DFT results

Q: What does LDA on r²SCAN+rVV10 geometries give for a 180° domain wall on the (010) plane of Pca2_1 HfO2 (with the tetragonal pattern reversed and the polar layers in register, which is locally Pbca, strained across the polar axis by -3% along a and 0% along b) (remark: not checked against measurements)?
A: The wall energy is -53.6 mJ/m² and the wall-migration energy barrier for a single step of the entire wall, with O moving across the cation plane is 268.1 mJ/m².

Task: estimate the DFT (PBEsol) result for a 180° domain wall on the (010) plane of Pca2_1 Hf0.5Zr0.5O2 (with the tetragonal pattern kept and the polar layers in register, cations ordered in planes that alternate along c, at +2% biaxial strain across the polar axis) (remark: not checked against measurements).
Answer: wall energy 244 mJ/m², E_m of the whole wall for one step, with O retained in its cation tetrahedron 86.5 mJ/m² and polarisation change across the wall, with oxygen remaining in its cation tetrahedron 93.8 μC/cm2

Q: What does LDA on r²SCAN+rVV10 geometries give for a 180° domain wall on the (010) plane of Pca2_1 ZrO2 (tetragonal pattern unchanged, polar layers kept in register, +1% biaxial strain in the plane normal to the polar axis) (remark: not checked against measurements)?
A: The wall energy is 334 mJ/m² and the E_m of the whole wall for one step, with O retained in its cation tetrahedron is 9.7 mJ/m².

Q: What does HSE06 on r²SCAN+rVV10 geometries give for the 180° polarization domain wall on (31-40) in wurtzite-structure ZnO (IDB*-type boundary kinked every 3½ cells, advancing by displacement of its kinks, biaxially strained by -1% in the plane normal to the polar axis) (remark: not checked against measurements)?
A: The wall energy is 169 mJ/m² and the domain-wall motion barrier per unit wall area is 72.4 mJ/m².